First-principles data

SnSeTe (010) (space group No. 62), 4.0 Å slab; MS-B86bl; work function 5.14 eV
Ca₂Pt₂Pd₂P₃ (100) (space group No. 119), 6.1 Å slab; DFT-HSE06; work function 4.19 eV
Cs₃PtO₄ (100) (space group No. 139), 13.5 Å slab; SOGGA; work function 4.01 eV
RuCo₂Ag (112̄0) (space group No. 156), 3.9 Å slab; DFT (LDA); work function 4.32 eV